First-principles data

VFeSb (No. 216)
functional: SevenNet-0 (machine-learned potential)
Hill-averaged shear modulus G_H: 16.52 GPa
VRH-averaged elastic modulus E: 47.39 GPa
elastic stiffness coefficient c11: 171.1 GPa
elastic stiffness coefficient c12: 94.56 GPa
elastic stiffness coefficient c44: 8.65 GPa
Hill-averaged Poisson ratio: 0.434

Ca4In4Sb3As (No. 160)
functional: PET-OMAD-S (machine-learned potential)
Hill-averaged shear modulus G_H: 28.63 GPa
VRH-averaged elastic modulus E: 68.94 GPa
elastic stiffness coefficient c11: 68.99 GPa
elastic stiffness coefficient c12: 20.48 GPa
elastic stiffness coefficient c13: 23.12 GPa
elastic stiffness coefficient c33: 79.04 GPa

CoZn4O5 (No. 71)
functional: rigid-ion Morse (force field)
Hill-averaged shear modulus G_H: 109.9 GPa
VRH-averaged elastic modulus E: 275.0 GPa

YIn2Ga3N6 (No. 157)
functional: PET-OMAD-S (machine-learned potential)
Hill-averaged shear modulus G_H: 50.72 GPa
VRH-averaged elastic modulus E: 135.9 GPa
highest zone-center phonon frequency of the computed cell: 641.2 cm^-1
energy of mixing ΔE_mix (reference states: InGaN2 and YGaN2, both in space group P3m1): -1.314 meV per atom
Hill-averaged Poisson ratio: 0.339